First-principles data

compound & symmetry & case & method & remark & isotropic hyperfine coupling constant of ¹⁸¹Ta [MHz] \\
\hline
ordered Hf$_{0.5}$Zr$_{0.5}$O$_{2}$ & Pc & tantalum–aluminum defect pair (TaHf–AlHf), polar orthorhombic phase, Hf and Zr in alternate (001) planes, charge +1, spin 1/2, about C1 symmetry, nucleus: Ta with 7 O at 1.92 to 2.28 Å, part of the defect, 4.18 Å from the atom with the most spin & HSE06 & transition-metal guests' couplings missed their lab check; the PAW potential made test molecules' isotropic parts too large; the isotropic part lacks core polarization; in a test radical the isotropic part was over 25% off the all-electron value & -0.09 \\